Simulation summary

barium hafnium selenide BaHfSe3 (No. 194), (10-13) face by r2SCAN+U (remark: perhaps lowered by a distortion) → specific surface energy 0.50 J m⁻²
(001)-oriented Zn(OH)2·H2O surface (No. 1) by PBEsol → specific surface energy 0.34 J m⁻²
(10-1)-oriented Al4Ge3Os8Si6 surface (No. 9) by PBEsol (remark: may be polar) → specific surface energy 2.45 J m⁻²
HgAl2SiAs4 (Pmn21), (010) surface by r²SCAN → specific surface energy 0.55 J m⁻²